DFT results

Al₃CoSc₈ (space group P6₃mc, hexagonal) was studied in DFT (r2SCAN), where its average QTAIM charge of Sc equals 1.26 e, its average QTAIM charge of Co equals -3.10 e and its average QTAIM charge of Al equals -2.34 e. GaAg₂BO₄ (space group I4̄, tetragonal) was studied in DFT (r2SCAN), where its average QTAIM charge of Ag equals 0.62 e, its average QTAIM charge of Ga equals 1.94 e, its average QTAIM charge of B equals 2.43 e and its average QTAIM charge of O equals -1.40 e. In₄Au₂Nd (space group Pnma, orthorhombic) was studied in DFT (r2SCAN), where its average QTAIM charge of Nd equals 1.45 e, its average QTAIM charge of Au equals -1.25 e and its average QTAIM charge of In equals 0.26 e. Al₄Pd₂MgSc (space group Amm2, orthorhombic) was studied in DFT (r2SCAN), where its average QTAIM charge of Sc equals 1.56 e, its average QTAIM charge of Mg equals 1.59 e, its average QTAIM charge of Pd equals -3.42 e and its average QTAIM charge of Al equals 0.92 e. AlAg₆Mg₂ (space group P4₂/mnm, tetragonal) was studied in DFT (r2SCAN), where its average QTAIM charge of Mg equals 1.59 e, its average QTAIM charge of Ag equals -0.70 e and its average QTAIM charge of Al equals 1.02 e. Au₂Cs₆BrCl₃ (space group C2/m, monoclinic) was studied in r²SCAN+rVV10, where its average QTAIM charge of Cs equals 0.83 e, its average QTAIM charge of Au equals -0.78 e, its average QTAIM charge of Br equals -0.83 e and its average QTAIM charge of Cl equals -0.85 e. AcAsO (space group Cmcm, orthorhombic) was studied in DFT (r2SCAN), where its average QTAIM charge of Ac equals 2.14 e, its average QTAIM charge of As equals -0.69 e and its average QTAIM charge of O equals -1.45 e. Within DFT (r2SCAN), Ag4PoSe (space group Amm2) is found to have an average QTAIM charge of Ag of 0.20 e, an average QTAIM charge of Po of -0.20 e and an average QTAIM charge of Se of -0.60 e. Within r²SCAN+rVV10, CeSn2I8 (space group C2/m) is found to have an average QTAIM charge of Ce of 1.84 e, an average QTAIM charge of Sn of 0.96 e and an average QTAIM charge of I of -0.47 e. Pt₆Rh₅V (space group Immm, orthorhombic) was studied in DFT (r2SCAN), where its average QTAIM charge of V equals 1.42 e, its average QTAIM charge of Rh equals 0.10 e and its average QTAIM charge of Pt equals -0.32 e. Within r²SCAN+rVV10, AgRb₂PS₄ (space group P1̄, triclinic) is found to have an average QTAIM charge of Rb of 0.83 e, an average QTAIM charge of Ag of 0.39 e, an average QTAIM charge of P of 1.53 e and an average QTAIM charge of S of -0.90 e. Within DFT (r2SCAN), CrLa₂N₃ (space group C2/c, monoclinic) is found to have an average QTAIM charge of La of 1.77 e, an average QTAIM charge of Cr of 1.42 e and an average QTAIM charge of N of -1.65 e. Within DFT (r2SCAN), AlCmO₃ (space group R3̄c, rhombohedral) is found to have an average QTAIM charge of Al of 2.60 e, a ⟨q_Bader⟩(Cm) of 2.12 e and an average QTAIM charge of O of -1.57 e. Within r²SCAN+U, Y2FeRuO7 (space group Imma) is found to have an average QTAIM charge of Y of 2.27 e, an average QTAIM charge of Fe of 1.96 e, an average QTAIM charge of Ru of 2.15 e and an average QTAIM charge of O of -1.23 e. Within r²SCAN+rVV10, La3YO (space group Pm-3m) is found to have an average QTAIM charge of La of 0.40 e, an average QTAIM charge of Y of 0.25 e and an average QTAIM charge of O of -1.46 e. PuICl₆ (space group C2/m, monoclinic) was studied in r²SCAN+rVV10, where its average QTAIM charge of Pu equals 2.25 e, its average QTAIM charge of I equals 0.42 e and its average QTAIM charge of Cl equals -0.44 e. Within r²SCAN+rVV10, PrCsS₂ (space group P6₃/mmc, hexagonal) is found to have an average QTAIM charge of Cs of 0.78 e, an average QTAIM charge of Pr of 1.97 e and an average QTAIM charge of S of -1.38 e. AuCo₄Nb (space group F4̄3m, cubic) was studied in DFT (r2SCAN), where its average QTAIM charge of Nb equals 1.28 e, its average QTAIM charge of Co equals -0.12 e and its average QTAIM charge of Au equals -0.82 e. Within r²SCAN+rVV10, UCuKTe₃ (space group Cmcm, orthorhombic) is found to have an average QTAIM charge of K of 0.81 e, an average QTAIM charge of Cu of 0.15 e, an average QTAIM charge of U of 1.77 e and an average QTAIM charge of Te of -0.91 e. PtIrTi₂ (space group P4/mmm, tetragonal) was studied in DFT (r2SCAN), where its average QTAIM charge of Ti equals 1.47 e, its average QTAIM charge of Ir equals -1.43 e and its average QTAIM charge of Pt equals -1.52 e. Within r²SCAN+U, Li5Cr2V3O10 (space group P-1) is found to have an average QTAIM charge of Li of 0.90 e, an average QTAIM charge of Cr of 1.81 e, an average QTAIM charge of V of 1.90 e and an average QTAIM charge of O of -1.38 e. Within r²SCAN+rVV10, InBaSb (space group Pnma, orthorhombic) is found to have an average QTAIM charge of Ba of 1.30 e, an average QTAIM charge of In of -0.01 e and an average QTAIM charge of Sb of -1.29 e. Within r²SCAN+rVV10, Hg₂Ag₂I₃ (space group C2/m, monoclinic) is found to have an average QTAIM charge of Ag of 0.30 e, an average QTAIM charge of Hg of 0.20 e and an average QTAIM charge of I of -0.33 e. Within DFT (r2SCAN), Zr2AlSi2 (space group C2/c) is found to have an average QTAIM charge of Zr of 1.30 e, an average QTAIM charge of Al of 1.02 e and an average QTAIM charge of Si of -1.81 e. TiCaKCl₆ (space group C2/c, monoclinic) was studied in r²SCAN+U+rVV10, where its average QTAIM charge of K equals 0.87 e, its average QTAIM charge of Ca equals 1.60 e, its average QTAIM charge of Ti equals 1.94 e and its average QTAIM charge of Cl equals -0.74 e. Within DFT (r2SCAN), Ba2TaNbO6 (space group Fm-3m) is found to have an average QTAIM charge of Ba of 1.56 e, an average QTAIM charge of Ta of 2.69 e, an average QTAIM charge of Nb of 2.36 e and an average QTAIM charge of O of -1.36 e. CrMgB₄ (space group P6/mmm, hexagonal) was studied in DFT (r2SCAN), where its average QTAIM charge of Mg equals 1.68 e, its average QTAIM charge of Cr equals 1.18 e and its average QTAIM charge of B equals -0.71 e. LiBa2B5O10 (space group P21/m) was studied in DFT (r2SCAN), where its average QTAIM charge of Li equals 0.90 e, its average QTAIM charge of Ba equals 1.67 e, its average QTAIM charge of B equals 2.42 e and its average QTAIM charge of O equals -1.63 e. Ga₂In₂Ba₃Ge₄ (space group P3̄m1, trigonal) was studied in DFT (r2SCAN), where its average QTAIM charge of Ba equals 1.23 e, its average QTAIM charge of In equals 0.36 e, its average QTAIM charge of Ga equals -0.29 e and its average QTAIM charge of Ge equals -0.96 e. Within r²SCAN+rVV10, Bi₂Pb₂RbCs (space group Imm2, orthorhombic) is found to have an average QTAIM charge of Cs of 0.68 e, an average QTAIM charge of Rb of 0.74 e, an average QTAIM charge of Pb of -0.21 e and an average QTAIM charge of Bi of -0.51 e. Cr₂ZnCuBa₂F₁₄ (space group C2/c, monoclinic) was studied in r²SCAN+U, where its average QTAIM charge of Ba equals 1.76 e, its average QTAIM charge of Cu equals 1.45 e, its average QTAIM charge of Zn equals 1.55 e, its average QTAIM charge of Cr equals 2.05 e and its average QTAIM charge of F equals -0.76 e. Within DFT (r2SCAN), Pt₂IrLa₃ (space group C2/m, monoclinic) is found to have an average QTAIM charge of La of 1.45 e, an average QTAIM charge of Ir of -1.51 e and an average QTAIM charge of Pt of -1.43 e.